Simulation summary

| Crystal | Symmetry | Case | Functional | Remark | Result | measured |
|---|---|---|---|---|---|---|
| triclinic ZrSeF2 | P-1 | - | r2SCAN+rVV10 | - | energy of formation -3.10 eV/atom | - |
| monoclinic Zr2S5 | P2_1/m | - | r2SCAN+rVV10 | - | energy of formation -1.59 eV/atom | - |
| monoclinic V4Mn2C5 | C2/m | - | r2SCAN | - | shear modulus 160 GPa; Young's modulus 387 GPa | - |
| tetragonal Ti9V2Co2NiC11 | P4/mmm | - | r2SCAN | - | theoretical band gap 0.00 eV | - |
| AgZn5C3 | Pmc21 | - | r2SCAN | - | density 6.55 g/cm³; energy above competing phases 35 meV/atom; cohesive energy 3.66 eV/atom; states at Fermi level 0.15 per eV per atom | - |
| rhombohedral Co9Ge | R32 | - | r2SCAN | - | density 8.95 g/cm³; energy above competing phases 100 meV/atom; cohesive energy 4.56 eV/atom; states at Fermi level 0.92 per eV per atom | - |
| monoclinic B7Se3 | C2/m | - | r2SCAN+rVV10 | - | net moment 0.00 μB/atom | - |
| LuIrO4 | P21/c | - | HSE06 | - | theoretical least direct gap 1.45 eV; density 10.10 g/cm³ | - |
| (11-1) monoclinic Sn(PO4)Cl surface | C2/c | - | r2SCAN | may be polar | surface energy 0.97 J/m2 | - |
| orthorhombic BiRu2O5 | Pnma | - | r2SCAN+rVV10 | - | density 9.04 g/cm³; energy above competing phases 52 meV/atom; cohesive energy 4.95 eV/atom; states at Fermi level 0.52 per eV per atom | - |
| rhombohedral Mg2In2Te5 | R-3m | no spin | r2SCAN+rVV10 | - | energy of formation -0.68 eV/atom | - |
| (0001) rhombohedral CoTcO3 surface | R-3 | - | r2SCAN | - | surface energy 0.81 J/m2 | - |
| Mn4Ge | C2/m | (111) surface | r2SCAN | - | work function 4.15 eV | - |
| tetragonal Ba2FeN | I4/mcm | double counting: fixed, bands: r2scan, kelvin: 600 | r2SCAN+DMFT at 600 K with a fixed double counting | - | magnetic ions' share of the states at the poorer edge of the gap by DMFT, taken as 0 if there is no gap or a wide band sets it 0.00 % | - |
| Rh2S3 | R-3c | - | r2SCAN | - | density 6.14 g/cm³; energy above competing phases -24 meV/atom; cohesive energy 4.56 eV/atom | Rh2S3 (Pbcn): cohesive energy = 4.61 eV per atom; Rh2S3 (orthorhombic, Pbcn): density = 6.4 g/cm³ |
| monoclinic La2ThFe3Co10Ni2 | C2 | - | r2SCAN | - | largest atomic moment 2.91 μB; magnetisation 1.03 T; size of the spin polarisation at Fermi level 61 %; lead of parallel spins over the best other order 34 meV per magnetic atom | - |
| triclinic NaFeSe2 | P1 | - | r2SCAN+rVV10 | - | shear modulus 12 GPa; Young's modulus 33 GPa | - |
| hexagonal Fe2P | P-62m | - | r2SCAN | - | density 7.21 g/cm³; energy above competing phases 19 meV/atom; cohesive energy 4.54 eV/atom; states at Fermi level 0.45 per eV per atom | density = 6.8 g/cm³ (300 K) |
| trigonal BaTa3Zn5 | P-3m1 | - | r2SCAN | - | volume 21.9 Å³/atom | - |
| tetragonal Tl2BeSnTe4 | I-42m | - | G₀W₀@r2SCAN (with r2SCAN's spin-orbit coupling added) | - | theoretical least direct gap by G0W0 with spin-orbit coupling 1.08 eV; theoretical excess of the least direct gap over the band gap by G0W0 with spin-orbit coupling 0.03 eV | - |
| Cs2BaSnTe4 | I-42m | (110) surface, another cut | r2SCAN+rVV10 | may be polar | surface energy 0.52 J/m2 | - |
| orthorhombic In3Te4Br | Pna2_1 | - | r2SCAN+rVV10 | - | energy of formation -0.52 eV/atom | - |
| triclinic Zn2Al2PN5 | P1 | - | r2SCAN+rVV10 | - | density 4.58 g/cm³; energy above competing phases -19 meV/atom; cohesive energy 4.89 eV/atom | - |
| cubic IrSbTe | P2_13 | - | r2SCAN+rVV10 | - | energy of formation -0.49 eV/atom | - |
| tetragonal Sr2YMnO5 | P4/nmm | - | r2SCAN+U | - | volume 14.1 Å³/atom | - |
| Cu2CSe3 | Cmc21 | - | r2SCAN+rVV10 | - | energy of formation -0.08 eV/atom | - |
| monoclinic Hf2TiO6 | C2/c | no spin | r2SCAN | - | energy of formation -3.62 eV/atom | - |
| orthorhombic TiWN2 | Imm2 | - | r2SCAN | - | net moment 0.00 μB/atom | - |
| trigonal IrWSe5 | P-3m1 | - | r2SCAN+rVV10 | - | net moment 0.00 μB/atom | - |
| orthorhombic ordered Sc0.5Ga0.5N | Pmc2_1 | - | r2SCAN | - | net moment 0.00 μB/atom | - |
| hexagonal Fe6In7GaO21 | P6_3/m | - | r2SCAN+U | - | gain of a spin spiral over the lowest collinear order 4.4 meV per magnetic atom; twist of the spin spiral 272 ° per nm; period of the spin spiral 13 Å; angle from collinear of the spiral's nearest spins that turn 90 ° | - |
| tetragonal ordered Mg0.75Zn0.25O | I4/mmm | - | r2SCAN | - | bulk modulus 173 GPa | - |